formula	symmetry	functional	result
Sc<sub>4</sub>C<sub>2</sub>TeSe	P-6m2	r2SCAN meta-GGA	average Bader charge of Sc 1.72 e; average Bader charge of C -2.21 e; average Bader charge of Te -1.11 e; average Bader charge of Se -1.34 e
TiNi<sub>8</sub>	I4/mmm	r2SCAN meta-GGA	E<sub>f</sub> -0.18 eV per atom
Y<sub>2</sub>FeCuC	P4/mmm	r2SCAN meta-GGA	shear elastic modulus 57.4 GPa; E-modulus 144 GPa; negative ratio of transverse to axial strain 0.26; density 5.70 g/cm3; modulus of hydrostatic compression 98.9 GPa; universal anisotropy index A^U 1.3
C6H4F2	P21/c	r2SCAN+rVV10	closest C–H contact distance 1.08 Å; closest C–F contact distance 1.34 Å